Calculated properties

Within WC, Hf3RuC2N2 in R-3m (remark: doubtful: the k-mesh, or the interpolation on it, may be too coarse) is found to have a density of states within about 0.2 eV of the Fermi energy of 0.321 states/eV per atom. Within HSE12, MnF6 in R-3 is found to have a largest atomic spin magnetic moment of 1.280 μ_B.